At the MACE-MPA-0 (machine-learned potential) level, ordered In0.25Al0.75P0.5As0.5 (Pmm2, no. 25) (-1.6% strain applied along the [100] axis) shows an E_strain of 1.925 meV atom⁻¹ and a stress along the uniaxial loading direction (positive for tension) of -1.656 GPa.
At the DFT-PBEsol level, ordered Cs0.75Rb0.25Cl0.25I0.75 (R-3m, no. 166) (-2% isotropic strain within the (10-10) plane) shows an E_strain of 2.974 meV atom⁻¹ and an avg. in-plane stress (+ = tension) of -0.576 GPa.
At the BKS (force field) level, low cristobalite (silicon dioxide) (+2.4% isotropic strain within the (001) plane) shows an E_strain of 3.451 meV atom⁻¹ and an avg. in-plane stress (+ = tension) of 1.629 GPa.
At the MACE-MPA-0 (machine-learned potential) level, NiCoFe (P3m1, no. 156) (-2% strain applied along the [0001] axis) shows an E_strain of 3.848 meV atom⁻¹ and a stress along the uniaxial loading direction (positive for tension) of -5.476 GPa.
At the CHGNet 0.3.0 (machine-learned potential) level, CsCaH3 (Pm-3m) (+2% biaxial strain in the (111) plane, other dimensions held) shows an E_strain of 2.122 meV atom⁻¹ and an avg. in-plane stress (+ = tension) of 0.809 GPa.
At the DFT-PBEsol level, ordered CuIn0.5Ga0.5O2 (P-3m1, no. 164) (under uniaxial strain of +2.4% in the [1-100] direction, other dimensions fixed) shows an E_strain of 3.582 meV atom⁻¹ and a stress along the uniaxial loading direction (positive for tension) of 4.179 GPa.
According to SevenNet-0 (machine-learned potential), SnTaBa2O6 (P4/mmm, no. 123) (+1.5% isotropic strain within the (001) plane) has an E_strain of 5.779 meV atom⁻¹ and an avg. in-plane stress (+ = tension) of 4.095 GPa.
According to DFT-PBEsol, Al3PAs2 (P3m1, no. 156) (+1% isotropic strain within the (0001) plane) has an E_strain of 2.200 meV atom⁻¹ and an avg. in-plane stress (+ = tension) of 1.623 GPa.